DFT results

With r2SCAN+U, we obtain for V<sub>2</sub>Si<sub>2</sub>O<sub>7</sub> (No. 227) (absolute temperature 300 K) a 50% thermal conductivity accumulation frequency at 100 nm grain size of 198 cm^-1 and a 90% thermal conductivity accumulation frequency at 100 nm grain size of 616 cm^-1. With DFT (r2SCAN), we obtain for BiGa<sub>2</sub>AlB<sub>4</sub>O<sub>12</sub> (No. 5) a highest longitudinal piezoelectric constant e of 0.53 C/m2, a longitudinal d<sub>max</sub> of 3.3 pC/N, a largest shear component of the piezoelectric strain tensor of 7.7 pC/N, a hydrostatic d coefficient magnitude of 0.1 pC/N, a maximum longitudinal piezoelectric voltage coefficient of 30.2 mV m/N and a highest electromechanical coupling constant K² (thickness mode) of 0.7 %. Calculations on silver metasilicate (Ag<sub>2</sub>SiO<sub>3</sub>) (No. 19) with r2SCAN + SOC (remark: The undoped crystal's own electrons and holes change the coefficient by 10 μV/K or more up to 10¹⁹ per cm³ at 900 K, and the second set's often at heavier doping and lower temperature too. Those values, of which some even have their sign reversed, hang on the gap, and on giving electrons and holes the same relaxation time. r2SCAN usually makes a gap too narrow. HSE06 gives these bands a gap of 2.00 eV) yield a S<sub>a</sub> (undoped, 600 K) of -585 μV K⁻¹, a S<sub>a</sub> (undoped, 900 K) of -468 μV K⁻¹, a Seebeck tensor component S<sub>bb</sub> at 600 K without doping of -700 μV K⁻¹, a Seebeck tensor component S<sub>bb</sub> at 900 K without doping of -502 μV K⁻¹, an undoped c-axis Seebeck coefficient at 600 K of -781 μV K⁻¹ and an undoped c-axis Seebeck coefficient at 900 K of -564 μV K⁻¹. With DFT (r2SCAN), we obtain for MnLiSb (No. 129) a lattice vibrational free energy at 50 K of 32 meV/atom, a lattice vibrational free energy at 100 K of 28 meV/atom, a lattice vibrational free energy at 200 K of 9 meV/atom, a lattice vibrational free energy at 298 K of -20 meV/atom, a lattice vibrational free energy at 600 K of -154 meV/atom and a lattice vibrational free energy at 1000 K of -390 meV/atom.